DFT results

Formula, Space group, Theory, Remark, ΔE_mix vs. P4/mmm Ni2CuIn and P4/mmm Co2CuIn [meV atom⁻¹]
CoNiCuIn, Pmmm, r2SCAN+rVV10, doubtful: the cell and its end members may not have kept one structure, 13.84